First-principles data

the reaction Al(N(CH3)2)(hfac)* → Al(N(CH3)2)* + hfac* on Al/Cu-terminated η2-CuAl(001) (axes b < c < a), hfac: hexafluoroacetylacetonate by RPBE//rev-vdW-DF2 (remark: the barrier may be too low, as DFT didn't follow the whole path) → activation energy from the adsorbed reactant 1.44 eV
amorphous Ga-Zn-O with Ga:Zn = 1:1, O atom (bonded to 1 Ga and 2 Zn; 2.90 Å from the defect) at an O vacancy holding one H (charge -1; as H on metal; the missing O was bonded to 2 Ga and 1 Zn; nearest metals Zn at 1.7 Å, Ga at 1.7 Å, Ga at 2.1 Å, Zn at 3.4 Å and Ga at 3.5 Å) by r2SCAN (remark: such values missed their lab check; a learned potential made the glass; metals trap two of the electrons) → ¹⁷O quadrupole coupling constant (C_Q) 4.91 MHz, η_Q 0.41
α-cristobalite SiO2(101) with 4.9 single silanols per nm², reaction O-H* + Si(OMe)4 + MeNH2 → O-Si(OMe)3* + MeOH + MeNH2 (first ligand exchange), 1.63 nm² cell by r²SCAN+rVV10 → Δμ_z per cell (z outward, surface after the step minus surface before, any gaseous product removed) 0.59 e Å
β-N₄Si₃ (P6₃/m), complex formed by a germanium substitutional on silicon and a germanium substitutional on silicon (Ge_{Si}–Ge_{Si}), charge -1, spin 1/2, about C1 symmetry, nucleus: Si with 4 N at 1.70 to 1.75 Å, 3.15 Å from the atom with the most spin by PBEsol on HSE06 geometries (remark: this charge is never the stable one) → Voronoi spin population of the atom 0.008 electrons
first transition state in the aqueous cleavage of the Si-O bond of Si(CH3)(OH)2-OSiH3 (a cluster model of a low-k organosilicate) by acid hydrolysis with H3O⁺, 1 further explicit water, etchant at 1 mol/L, associative path; at this point: Si-O forms and H transfer by B3LYP-D4/C-PCM → Si–O distance to the leaving group 1.795 Å, imag. freq. (abs. value) 134 1/cm, incipient Si–O bond length 2.309 Å, angle between the forming bond and the leaving-group bond 172 °
Si(111), with one Cl on each top Si atom, etch step Cl(g) → Cl (on the site's own Si), with the surface's Si-Si and Si-Si (the named bond) parted, and Si-Cl formed (the first reaction of Cl• near the Si-Si back bond of (*Si)2SiCl2; once the site has reacted with 1 Cl2), 1.15 nm² cell by transition-state theory on HSE06-D3(BJ)//r²SCAN+rVV10 (remark: this method missed its lab check on barriers; an adsorbed atom starts beneath the surface; another bond may react more easily; includes the strain of a crowded layer; semilocal DFT tends to lower or remove radicals' barriers; without the halogen atom's spin-orbit coupling) → log10 of the gas-surface reaction rate per open site in s⁻¹ at 1 Torr and 25 °C, gas phase as the initial state 1.4, log10 of the gas-surface reaction rate per open site in s⁻¹ at 1 Torr and 250 °C, gas phase as the initial state 2.6, log10 of the gas-surface reaction rate per open site in s⁻¹ at 1 Torr and 600 °C, gas phase as the initial state 3.2
the third intermediate in the aqueous cleavage of the Si-N bond of Si(NH2)2(OH)-NHSiH3 (a cluster model of silicon nitride) by water, 4 further explicit waters, in pure water, associative path; at this point: adduct by ωB97M-V/SMD//B3LYP-D4 → WBI of the Si–N bond to the leaving group 0.38, q_IAO(central Si) 1.78 e, charge of the departing N atom in the intrinsic atomic orbital basis -0.94 e
amorphous In-Ga-Zn oxide (In:Ga:Zn = 3:1:2), In atom (bonded to 6 O; 3.97 Å from the defect) at interstitial H (charge -1; as H on metal; nearest metals In at 1.8 Å, Zn at 2.0 Å, Ga at 2.7 Å, In at 2.8 Å and Zn at 2.9 Å) by r2SCAN (remark: not checked against measurements; a learned potential made the glass; usually not the lowest form at this charge; includes a lasting rearrangement of the glass; without the cell's charged background, about 0.2 eV higher per unit of positive charge; with the core hole its sign may differ) → In 1s XPS binding energy shift (initial-state approximation) referenced to the mean of all In sites in the defect-free film -0.30 eV, defect-induced initial-state shift in the In 1s binding energy of the same atom -0.02 eV
aminated monoclinic HfO2(001), with 3.8 bridging NH2 and 3.8 bridging OH per nm², surface Hf atom (bonded to 5 O, and to F of the adsorbate; 1.4 Å below the adsorbate-free surface's top heavy atom) beside reacted WF6 (split into F5H2NW (with NH2 from the slab, on Hf and O) and F (on Hf)), coverage 0.95 per nm² by PBEsol ΔSCF on r²SCAN+rVV10 geometries (remark: its lab check passed, but had no case like this; the surface is metastable, as it has a lower form; other products may be lower; less sure for a transition metal in a compound) → Hf 4f7/2 core-level shift with respect to the substrate line 0.03 eV
polar o-HfO₂ co-doped on the cation sublattice with Y (6.25%) and W (3.12%), relaxed lattice parameters and positions (zero stress), one Hf₂₉Y₂WO₆₄ SQS, no configurational averaging by r²SCAN+rVV10 → effective coordination number around Y 6.7, average bond distance of Y to its bonded neighbors 2.257 Å, effective coordination number around Hf 6.7, average bond distance of Hf to its bonded neighbors 2.131 Å, effective coordination number around W 6.3, average bond distance of W to its bonded neighbors 1.970 Å
amorphous Ga-Zn-O with Ga:Zn = 1:2, O atom (bonded to 4 Zn; 3.72 Å from the defect) at an O vacancy (charge 0; the missing O was bonded to 1 Ga and 3 Zn; nearest metals Zn at 1.4 Å, Ga at 1.7 Å, Zn at 1.9 Å, Zn at 2.4 Å and Zn at 3.4 Å) by LAK on r²SCAN geometries (remark: such values missed their lab check; a learned potential made the glass) → ¹⁷O quadrupole coupling constant (C_Q) 2.14 MHz
wurtzite AlN, complex formed by a hafnium substitutional on aluminum and a scandium substitutional on aluminum (Hf_{Al}–Sc_{Al}), charge -1, spin 1, about Cs symmetry, nucleus: Hf with 5 N at 2.05 to 2.79 Å, part of the defect and with the most spin by HSE06 → Voronoi spin population of the atom 0.659 electrons, PAW-sphere s spin population of the atom 0.006 electrons, local p-channel spin population (PAW-sphere projection) 0.008 electrons, N_d↑ − N_d↓ in the atom's PAW sphere 0.498 electrons
V adatom on V(110) by transition-state theory on PBEsol (remark: the same calculation in r2SCAN+rVV10 missed its lab check on barriers; functionals disagree on its spin) → single-path hopping rate in the most favorable direction at 25 °C 1.9e+10 s⁻¹, single-path hopping rate in the most favorable direction at 100 °C 5.1e+10 s⁻¹
Cl on O's site in amorphous In-Ga-Zn oxide (In:Ga:Zn = 1:2:1), mean over sites by HSE06 (relaxed in HSE06) + transition-state theory with r²SCAN prefactors (remark: a learned potential made the glass; not checked against measurements; a lower hop is often missed; one hop doesn't show how mobile it is) → log10 ν for the lowest-barrier Cl move to another site, ν in s⁻¹, q = +1, at 100 °C -16.5, log10 ν for the lowest-barrier Cl move to another site, ν in s⁻¹, q = +1, at 250 °C -8.2, log10 ν for the lowest-barrier Cl move to another site, ν in s⁻¹, q = +1, at 400 °C -3.5
gaseous Co(CO)2(NO)(py), name: dicarbonyl(nitrosyl)(pyridine)cobalt by ωB97M-V without VV10//ωB97X-D3(BJ) (remark: spin-contaminated) → dipole moment μ 6.65 D
melt-quenched amorphous InGaZnO₄ (quench rate 3 K/ps), O atom (bonded to 2 In and 2 Ga; 3.13 Å from the defect) at interstitial H (charge -1; as H on metal; nearest metals Ga at 1.8 Å, In at 1.9 Å, Ga at 2.6 Å, In at 2.8 Å and Zn at 3.5 Å) by LAK on r²SCAN geometries (remark: such values missed their lab check; a learned potential made the glass; usually not the lowest form at this charge; includes a lasting rearrangement of the glass) → ¹⁷O quadrupole coupling constant (C_Q) -1.96 MHz